DFT results

| crystal | space group | method | net moment [μB per atom] |
|---|---|---|---|
| sulfate of potash magnesia (K<sub>2</sub>Mg<sub>2</sub>(SO<sub>4</sub>)<sub>3</sub>) | P2<sub>1</sub>3, #198 | HSE | 0.0 |
| Ag<sub>2</sub>SiSeS<sub>2</sub> | Cmc2<sub>1</sub>, #36 | r²SCAN+rVV10 | 0.0 |
| Cs2WO2Cl2F2 | Imm2 | r²SCAN | 0.0 |
| MgPb<sub>3</sub>S<sub>4</sub> | P4/mmm, #123 | r²SCAN | 0.0 |
| Sn<sub>7</sub>Te<sub>3</sub>S<sub>10</sub>Cl<sub>8</sub> | P1, #1 | r²SCAN+rVV10 | 0.0 |
| Al<sub>2</sub>CuRh | Fm-3m, #225 | r²SCAN | 0.0 |
| InCdPS | R3m, #160 | r²SCAN+rVV10 | 0.0 |
| ordered Sr<sub>3.5</sub>Ca<sub>0.5</sub>IrO<sub>6</sub> | R32, #155 | r²SCAN | 0.1 |
| SrCa2Co3N3 | P42/mmc | r²SCAN | 0.0 |
| Bi<sub>2</sub>Pb | P-3m1, #164 | r²SCAN+rVV10 | 0.0 |
| Ba15SrBi8Al8O48 | F-43m | r²SCAN | 0.0 |
| Bi<sub>2</sub>SrLi<sub>2</sub>K<sub>2</sub> | R-3m, #166 | HSE06+D3 | 0.0 |
| chromium(II) sulfide (CrS) | Cccm, #66 | r²SCAN | 0.0 |
| SnNaSi<sub>2</sub>As<sub>3</sub> | P6<sub>3</sub>, #173 | r²SCAN | 0.0 |
| ThCr2Si2-type Pd<sub>2</sub>BaAs<sub>2</sub> | I4/mmm, #139 | r²SCAN | 0.0 |
| Al<sub>3</sub>BS<sub>6</sub> | P2<sub>1</sub>/c, #14 | r²SCAN | 0.0 |